Calculated properties

Sb3AsP12 [R3m]
functional: r2SCAN+rVV10
calculated band gap: 0.00 eV

C₄H₄N₆S₅ [P2₁/c, no. 14]
functional: rVV10
volume: 12.6 Å³ per atom

C₅H₄P₂O₃Se₂ [P1̄, no. 2]
functional: HSE06+D3
volume: 15.5 Å³ per atom

In₄NSb₃ [I4̄2m, no. 121]
functional: r2SCAN
formation energy: -0.09 eV per atom

NbZr₃Se₆Te₂ [P3m1, no. 156]
functional: LDA
density of states within about 0.4 eV of the Fermi level: 0.599 states/eV per atom

Ag₃Zn₆Ga₂BO₁₂ [I222, no. 23], under biaxial strain of +2.25% in the (010) plane
functional: HSE06
calculated band gap: 1.70 eV

Ir-Ga compound Ir₂Ga₅ [C2/c, no. 15]
functional: PBEsol
formation energy: -0.40 eV per atom

Al₄Bi₂SeS [I4̄m2, no. 119]
functional: HSE06
volume: 22.1 Å³ per atom

Sr2Cu2Al [R-3m], +2.4% biaxial strain in the (0001) plane, other dimensions held
functional: HSEsol
calculated band gap: 0.00 eV

thallium indium fluoride (TlInF₆) [R3̄, no. 148]
functional: LDA
formation energy: -2.46 eV per atom

Ga₂B₂As₃Sb [P3m1, no. 156], under biaxial strain of +1% in the (101̄0) plane
functional: HSE06
calculated band gap: 0.00 eV

In₂Ga₂BAs₅ [R3m, no. 160]
functional: TM
density of states within about 0.2 eV of the Fermi level: 0.035 states/eV per atom